Computed values

Crystal	Space group	System	Theory	Remark	Result
Si2CN4	Aea2	interstitial Ti	HSE06 hybrid DFT	a lower state may be missing; less sure for a partly filled d or f shell; the host's gap may be too narrow; this method missed its lab check	(+3/+2) defect level above the top of the valence band 0.59 eV; (+3/+2) defect level below the bottom of the conduction band 5.19 eV; (+2/+1) defect level above the top of the valence band 2.23 eV; (+2/+1) defect level below the bottom of the conduction band 3.55 eV; (+1/0) defect level above the top of the valence band 2.85 eV; (+1/0) defect level below the bottom of the conduction band 2.93 eV
Zr diffusion along the coincidence-site-lattice interface between Cu(111) and N-terminated WC-structured TaN(0001)	-	commensurate 4:3 interface supercell, rotated 30°, TaN strained -0.6%/-0.6%	DFT (PBEsol)	the same calculation in r2SCAN missed its lab check; an idealized interface; may depend on the cell's width	migration energy of the Zr–vacancy pair on Cu sites along [$\bar{1}$01] 1.50 eV; migration energy of the Zr–vacancy pair on Cu sites along [1$\bar{2}$1] 1.50 eV
O-covered CoSi$_2$(111), Si-Co-Si trilayer terminated (24.6 O per nm², starting from the bare surface)	-	reaction O(g) → O(surface), 1.10 nm² surface cell	RPBE//r²SCAN+rVV10	not checked against measurements; a rebuilt layer, which a real surface needn't reach; the slab may be too thin	ΔE$_r$ averaged over coverage from 0 to this value -6.41 eV
gaseous Mo(NH2)4	-	-	PW6B95-D3(BJ)//ωB97X-D3(BJ)	-	E(triplet) − E(singlet) 31.7 kJ/mol
reaction Al(dmap)Cl* → Al(dmap)* + Cl* on Al/Cu-terminated η2-CuAl(001) (axes b < c < a)	-	dmap: 1-dimethylamino-2-propoxide	harmonic transition-state theory on r²SCAN+rVV10//rev-vdW-DF2	the same calculation in rev-vdW-DF2 missed its lab check on barriers; the saddle has no imaginary mode on a rigid slab	log10 of the rate constant of the forward reaction in s⁻¹ at 200 °C 7.2; log10 of the rate constant of the forward reaction in s⁻¹ at 300 °C 8.1; log10 of the rate constant of the forward reaction in s⁻¹ at 400 °C 8.7; log10 of the reverse rate coefficient in s⁻¹ per surface site at 300 °C, for unit coverages of the reacting species 9.0
hexagonal La$_2$O$_3$	-	substitutional F on the O site complexed with an O vacancy, charge-state-specific ground-state geometry	r2SCAN meta-GGA	the spin is unsure; not checked against measurements	relaxation volume in charge state -2 with the Fermi level at the valence band maximum 7.7 Å³; relaxation volume in charge state -2 with the Fermi level at the conduction band minimum 7.1 Å³
vacancy-compensated Sc-doped Hf$_{0.25}$Zr$_{0.75}$O$_2$ (monoclinic, P21/c) with 12.5% Sc on cation sites and 3.12% vacancies on O sites	-	zero pressure, one Zr$_{21}$Hf$_7$Sc$_4$O$_{62}$ SQS	r2SCAN meta-GGA	not checked against measurements	one third of the trace of the optical dielectric tensor 4.67
O-vacancy defect near the interface of an amorphous Hf$_{0.5}$Zr$_{0.5}$O$_2$ film on amorphous SiO$_2$	-	5.6 Å into the amorphous Hf0.5Zr0.5O2 from interface 1, total charge +1, reaction: H in the O vacancy → the vacancy + H on a nearby anion	HISS	one path at one site in one model; an end point may not be fully relaxed; may include a change elsewhere in the stack; a lower spin state wasn't relaxed; not checked against measurements	ΔE‡ (forward) 2.78 eV; activation energy for the reverse reaction, E$_a$,r 0.57 eV; reaction energy 2.21 eV
amorphous Al2O3 with 7.2 F per nm²	-	O atom (bonded to C) of intact adsorbed CO2, coverage 0.90 per nm²	HSE06 ΔSCF on r²SCAN+rVV10 geometries	its lab check passed, but had no case like this; one small patch, and a learned potential made the glass; the surface is metastable, as it has a lower form; less sure, as electrons probably drifted into a level that the hole pulls down	O 1s BE (vs. E$_{vac}$ of the adsorbate-free surface, one-point calibration to experiment) 542.43 eV; ΔBE(O 1s) vs. the substrate peak 4.71 eV
bixbyite In$_2$O$_3$	Ia$\bar{3}$	In vacancy complexed with the F interstitial, 6-coordinate In site, mean In–O bond length 2.19 Å, spin-only moments 2 μB (charge 0) and 1 μB (charge -1)	HISS	the same atoms are lower as another defect; one charge is never the lowest (negative U); such values missed their lab check	lattice relaxation energy in charge state 0, starting from the relaxed structure of charge state -1 1.65 eV; Huang–Rhys S of the final charge state 0 after a vertical transition at the geometry of charge state -1 53; effective mode energy in charge state 0, one-dimensional 0/-1 configuration coordinate 29 meV; effective mode energy in charge state -1, one-dimensional 0/-1 configuration coordinate 34 meV
WSe$_2$ (2H polytype, P63/mmc) containing 6.7×10²⁰ Sn atoms per cm³ on 4.17% of its W lattice sites	-	bulk layered crystal, neutral periodic doping, lattice not relaxed after doping (undoped r2SCAN+rVV10), site symmetry -6m2, without SOC	TASK on r²SCAN+rVV10 geometries	not checked against measurements; another form is close in energy, and other methods may prefer it; the valence band edge is ill-defined	shift of the lowest minority-spin VBM-derived level upon doping -0.218 eV; share of the valence-band-edge spectral weight in its lowest-energy split component (minority spin) 54 %; dopant-induced shift ΔE of the second-lowest sublevel of the minority-spin valence-band edge 0.071 eV; spectral weight of the second-lowest minority-spin level derived from the valence-band edge 33 %
zinc-blende BN	-	substitutional O on the N site complexed with a N vacancy, charge +1, spin 1/2, about Cs symmetry, nucleus: B with 3 N at 1.54 to 1.61 Å and 1 B at 1.93 Å, 1.93 Å from the atom with the most spin	HSE06 hybrid DFT	this charge is never the stable one	¹¹B quadrupolar coupling constant C$_Q$ 0.74 MHz; asymmetry parameter η 0.32; N↑ − N↓ in the atom's Voronoi cell 0.169 electrons; atomic s spin population ρ$_s$ (PAW sphere) 0.021 electrons; N$_p$↑ − N$_p$↓ in the atom's PAW sphere 0.100 electrons
wurtzite AlN co-doped with Mg (16.7% of cation sites) and Hf (16.7% of cation sites)	-	(0001)-oriented film at +3% epitaxial strain, biaxial, one Al$_{32}$Mg$_8$Hf$_8$N$_{48}$ special quasirandom structure, uniform switching through the hexagonal layered (h-BN-type) phase	DFT (PBEsol)	not checked against measurements	polarisation switching barrier 60.1 meV per formula unit; energy difference between the reversed and initial states at fixed dopant positions -6.3 meV per formula unit; half of the polarisation reversal 2P_s along the c-axis 91.7 μC/cm2
bilayer of GaSe-type In2SSe (S-In-In-Se from the bottom) in AbbA BccB stacking	-	stacking sequence read from the bottom up, capital letters denote anions	rev-vdW-DF2	not checked against measurements	valence band edge referenced to the upper vacuum level -5.854 eV; conduction band minimum relative to the top vacuum level -4.790 eV
Ge on Si's site near the interface of SiO2 on Si0.75Ge0.25(001) strained to Si	-	5.5 Å from interface 2 in a-SiO$_2$, coordinated by 4 O	TASK	one site in one model; shallow levels aren't counted	equilibrium defect charge state across the full band gap of Si$_{0.75}$Ge$_{0.25}$ 0.00 e
monoclinic HfO$_2$	P2$_1$/c	substitutional C on the O site complexed with substitutional Zr on the Hf site, charge -1, spin 1/2, on the O site with 4 Hf at a mean 2.20 Å, about C1 symmetry, nucleus: Hf with 6 O at 2.08 to 2.24 Å and 1 C at 2.21 Å, 2.21 Å from the atom with the most spin	HSE06 hybrid DFT	this charge is never the stable one; the isotropic part lacks core polarization	smallest-magnitude principal value of the ¹⁷⁷Hf hyperfine tensor -19.3 MHz; intermediate-magnitude principal value of the ¹⁷⁷Hf hyperfine tensor -19.6 MHz; ¹⁷⁷Hf A-tensor eigenvalue of largest magnitude -21.6 MHz
amorphous In-Ga-Zn-O (In:Ga:Zn = 1:1:4)	-	O atom (of those within 4 Å) whose 1s level changes most at an O vacancy (charge +2)	LAK with a full core hole on r²SCAN geometries	such values missed their lab check; a learned potential made the glass; some sites include a lasting rearrangement of the glass	24-site average of the O K-shell photoabsorption threshold E$_{th}$ (0.25 Mb crossing, 1 eV smearing, calibrated to the experimental ZnO peak position) 531.83 eV; photon energy at which the O K-edge absorption cross-section rises to 0.25 Mb (lowest of 24 sites, 1 eV broadening, calibrated on the experimental ZnO peak) 531.12 eV; onset energy E$_{onset}$ of the O K absorption edge at 0.25 Mb (largest of 24 site values, 1 eV broadening, calibrated against the measured ZnO peak) 533.03 eV; 1σ spread in the O K-edge onset energy across 24 sites 0.51 eV; O K-edge absorption onset averaged over the 4 sites bonded to 1 Ga and 3 Zn (0.25 Mb threshold, 1 eV broadening, calibrated to the measured ZnO peak) 532.15 eV; O K-edge XAS onset energy averaged over the 5 sites coordinated by 1 In, 1 Ga and 1 Zn (at a cross section of 0.25 Mb, broadened by 1 eV, aligned to the experimental ZnO peak) 531.60 eV
fcc Au	-	Re–vacancy pair, in the lowest-lying minimum on its diffusion path	RPBE	-	solute local moment 1.9 Bohr magnetons; defect-induced change in total magnetic moment 2.6 Bohr magnetons
unsupported 6-cation-layer (001) slab cleaved from ferroelectric o-ZrO$_2$ (Pca21)	-	polar axis ∥ c, per 1×2 cell of 53 Å²: 2 OH⁻ on the positive face, 2 H⁺ on the negative face, 1 Mg-for-Zr substitutions, 1 O vacancy, with Mg in the surface cation layer at the positive end of the polarization	r²SCAN+rVV10	this method missed its lab check; the doped film is only metastable; includes a lasting rearrangement of the host; the doped film is only metastable with the dopants in the middle; includes a rearrangement of a face with the dopants in the middle	dopant segregation energy referenced to the mid-film site, negative when segregation is favored -0.320 eV per Mg
SiCl* on Mo$_3$Si(110) (Si-terminated) with 8.9 C per nm² pre-adsorbed	-	surface cell area 1.35 nm²	rev-vdW-DF2	the surface itself rearranges; the layer rearranges into a higher form than its reference, and a lower one may exist; may include a further rebuilding of the surface	q$_{ads}$ (Bader) -0.12 e; change in work function due to adsorption 0.24 eV; highest harmonic wavenumber of the adsorbate 492 cm⁻¹
clean GaSb(110)	-	reaction Al(CH3)3(g) → Al(CH3)2* + CH3* (dissociative adsorption; Al(CH3)2 goes to the Sb atom and CH3 to the Ga atom) at two bonded surface atoms (bare Ga and bare Sb), 1.58 nm² cell	transition-state theory on r²SCAN+rVV10	this method missed its lab check on barriers	log10 of the number of barrier crossings per second per free site from the gas at 1 Torr, 400 °C 4.1; log10 of the number of barrier crossings per second per free site from the gas at 1 Torr, 550 °C 3.3; log10 of the number of barrier crossings per second per free site from the gas at 1 Torr, 700 °C 2.8; base-10 logarithm of the rate constant (s⁻¹) at 400 °C, with the adsorbed state as the initial state 11.4; base-10 logarithm of the rate constant (s⁻¹) at 550 °C, with the adsorbed state as the initial state 11.6; base-10 logarithm of the rate constant (s⁻¹) at 700 °C, with the adsorbed state as the initial state 11.8
clean Ru(0001) surface	-	band of the W-Cl stretch of Cl bonded to Ru and W (one mode per cell) at the reacting site after the step WCl4* → WCl3* + Cl* (earlier: WCl5 dissociates at its bond to Cl), cell area 1.0 nm²	DFT (PBEsol)	the product may have lower forms	mean length of the bonds involved in the stretch 2.327 Å
baddeleyite (ZrO$_2$)	-	substitutional C on the O site, O site with 3 Zr ligands, mean bond length 2.09 Å, net spin moment 1 μB when the charge is +5 and 0 μB when it is +4, metastable geometry at charge +5	HSE06 hybrid DFT	it has rearranged away from the named sites; one charge is never the lowest (negative U); one vibration describes it poorly; the host also self-traps holes; such barriers missed their lab check, and real ones can be far lower	ΔE$_b$ for hole capture, q = +4 (classical, from potential energy curves along the configuration coordinate) 0.15 eV; hole capture barrier from Marcus theory (initial charge state +4) 0.03 eV
amorphous ternary oxide containing indium and gallium in a mole ratio of 3 to 1	-	Ga atom (bonded to 5 O at 1.82 to 2.02 Å), defect-free quenched configuration #8	r²SCAN with semicore states	such values missed their lab check; a learned potential made the glass; the sign means little, as η is near 1	gallium-71 quadrupolar coupling C_Q 5.2 MHz